Compound  Space group  System  Functional  Result  observed
smithsonite (CO3Zn)  R-3c  at 1.5 GPa  r²SCAN  a-axis length 4.639 angstrom; c-axis lattice parameter 14.86 angstrom; volumetric mass density 4.509 g/cm3; average nearest-neighbor distance ⟨d_NN⟩ 1.447 angstrom; minimum distance from C to its nearest neighbors 1.284 angstrom; distance from carbon to the furthest atom in its first coordination sphere 1.284 angstrom  CO3Zn (smithsonite, R-3c) at ambient pressure: a = 4.66, c = 15.02 Å, density 4.434 g/cm³ (from X-ray cell)
GeSSc2Te3  R3m  biaxially strained by -0.5% in the (0001) plane  r2SCAN+rVV10  a-axis length 3.914 angstrom; c-axis lattice parameter 41.08 angstrom; volumetric mass density 5.276 g/cm3; average nearest-neighbor distance ⟨d_NN⟩ 2.754 angstrom; minimum distance from Sc to its nearest neighbors 2.713 angstrom; distance from scandium to the furthest atom in its first coordination sphere 2.844 angstrom  -
SrAgSCl  P4/nmm  -  r²SCAN  a-axis length 4.441 angstrom; c-axis lattice parameter 9.356 angstrom; volumetric mass density 4.734 g/cm3; average nearest-neighbor distance ⟨d_NN⟩ 2.797 angstrom; minimum distance from S to its nearest neighbors 2.701 angstrom; distance from sulfur to the furthest atom in its first coordination sphere 2.701 angstrom  -
CoLaO6Po  P312  -  HSE  a-axis length 5.159 angstrom; c-axis lattice parameter 5.264 angstrom; volumetric mass density 6.881 g/cm3; average nearest-neighbor distance ⟨d_NN⟩ 1.982 angstrom  -
SSeSn2  Cm  -  GGA-PBEsol  a-axis length 7.159 angstrom; cell length b 4.134 angstrom; c-axis lattice parameter 7.152 angstrom; volumetric mass density 5.802 g/cm3; average nearest-neighbor distance ⟨d_NN⟩ 2.888 angstrom; Se–neighbour distance averaged over the 6 closest atoms 2.963 angstrom  -
HRbS  P2_1/m  biaxially strained by +0.75% in the (010) plane  r²SCAN  a-axis length 4.621 angstrom; cell length b 5.109 angstrom; c-axis lattice parameter 6.950 angstrom; volumetric mass density 2.448 g/cm3; average nearest-neighbor distance ⟨d_NN⟩ 1.922 angstrom; minimum distance from S to its nearest neighbors 1.345 angstrom  -
tellurobismuthite (Bi2Te3)  -  at 4.5 GPa  r2SCAN+D3(BJ)  a-axis length 4.281 angstrom; c-axis lattice parameter 29.79 angstrom; volumetric mass density 8.439 g/cm3; average nearest-neighbor distance ⟨d_NN⟩ 3.047 angstrom; minimum distance from Te to its nearest neighbors 3.014 angstrom; distance from tellurium to the furthest atom in its first coordination sphere 3.178 angstrom  Bi2Te3 (tellurobismuthite, R-3m) at ambient pressure: density 7.642 g/cm³; Bi2Te3 (tetradymite, R-3m) at ambient pressure: a = 4.383, c = 30.487 Å (298 K)
B3KS5  P1  -1.2% axial strain in the [010] direction  HSE  a-axis length 5.463 angstrom; cell length b 5.985 angstrom; c-axis lattice parameter 6.524 angstrom; volumetric mass density 2.010 g/cm3; average nearest-neighbor distance ⟨d_NN⟩ 1.980 angstrom; minimum distance from B to its nearest neighbors 1.763 angstrom  -
Ag2AlCdGaS8Zn3  P1  -  GGA-PBEsol  a-axis length 6.371 angstrom; cell length b 6.642 angstrom; c-axis lattice parameter 7.812 angstrom; volumetric mass density 4.408 g/cm3; average nearest-neighbor distance ⟨d_NN⟩ 2.321 angstrom  -
KLa2NbO6  C2/m  biaxially strained by -1% in the (001) plane  HSE  a-axis length 12.62 angstrom; cell length b 5.722 angstrom; c-axis lattice parameter 8.970 angstrom; volumetric mass density 5.395 g/cm3; average nearest-neighbor distance ⟨d_NN⟩ 2.117 angstrom; minimum distance from K to its nearest neighbors 2.601 angstrom  -
MgS2Zn  Cm  -  r²SCAN  a-axis length 12.96 angstrom; cell length b 3.900 angstrom; c-axis lattice parameter 6.781 angstrom; volumetric mass density 3.027 g/cm3; average nearest-neighbor distance ⟨d_NN⟩ 2.365 angstrom; β angle of the conventional unit cell 99.90 deg  -
BGaInP3  P6_3mc  biaxially strained by -2% in the (0001) plane  r²SCAN  a-axis length 3.652 angstrom; c-axis lattice parameter 19.10 angstrom; volumetric mass density 4.339 g/cm3; average nearest-neighbor distance ⟨d_NN⟩ 2.199 angstrom; minimum distance from Ga to its nearest neighbors 2.296 angstrom; distance from gallium to the furthest atom in its first coordination sphere 2.304 angstrom  -